| formula | symmetry | functional | remark | result |
|---|---|---|---|---|
| trigonal Cs₂CeScSe₄ | P-3m1, trigonal | r²SCAN+rVV10 | - | fully spin-polarised energy range at the top of the valence band 1.52 eV; width of the fully spin-polarized energy window above the CBM 0.04 eV |
| monoclinic Sr₂Pt₂GaSn₃ | Cm, monoclinic | r2SCAN | - | color coordinate L* 74; redness (a*) 2; CIELAB b* (+ yellow, − blue) 0.00; chroma C* 2 |
| tetragonal LaRhPtGa₂ | P4/nmm, tetragonal | r2SCAN | - | ΔH_f -1.03 eV per atom |
| trigonal Rb₃Cd₂MnBr₉ | P-3m1, trigonal | HSE06 | - | largest magnitude of the magnetisation integrated over one Mn-centred atomic sphere 4.53 Bohr magnetons |
| trigonal LiPbYCl₆ | P-31c, trigonal | HSE06 | - | computed electronic band gap 4.95 eV |
| triclinic Al(C₄O₄)(OH)·3H₂O | P-1, triclinic | r²SCAN+rVV10 | - | ΔH_f -1.17 eV per atom |
| monoclinic CaCrO(AsO₄) | C2/c, monoclinic | r²SCAN+U | elastically unstable | stiffness coefficient c11 183 GPa; stiffness coefficient c12 70.8 GPa; stiffness coefficient c13 54.0 GPa; stiffness coefficient c22 266 GPa; stiffness coefficient c23 83.1 GPa; stiffness coefficient c33 215 GPa |
| triclinic C₁₉H₁₅NO₂S | P-1, triclinic | r²SCAN+rVV10 | - | average volume per atom 9.7 Å3/atom |
| triclinic C₉H₁₆B₁₀O | P-1, triclinic | r²SCAN+rVV10 | - | m_e* 9.30 m_0 |
| tetragonal Mg₃Pt₁₂Al | P4/mmm, tetragonal | r2SCAN | - | position of the reflectivity dip 650 nm; reflectivity at the bottom of the spectral dip 59 % |
| monoclinic La₈In | C2/m, monoclinic | r2SCAN | - | nearest-neighbour La–La distance 3.34 Å; nearest-neighbour La–In distance 3.48 Å |
| MgTi4Se8 | C2/m | r2SCAN | - | zz component of the Mg electric-field-gradient tensor in its principal axis system -0.61 ×10²¹ V/m²; EFG asymmetry parameter η at the Mg site 0.13; magnitude of the Mg quadrupole coupling constant 2.94 MHz; highest nuclear quadrupole resonance frequency of magnesium 0.881 MHz |